| crystal | system | theory | remark | (+2/+1) charge transition level above the VBM of amorphous InGaZnO4 [eV] | (+1/0) charge transition level above the VBM of amorphous InGaZnO4 [eV] |
|---|---|---|---|---|---|
| O vacancy with added S near the amorphous SiO2/amorphous InGaZnO4 interface (model 2) | 6.6 Å into the amorphous InGaZnO4 from interface 1 | HSE | one site in one model; a metastable level; the glass itself may hold the carrier; this method missed its lab check | 2.35 | 0.74 |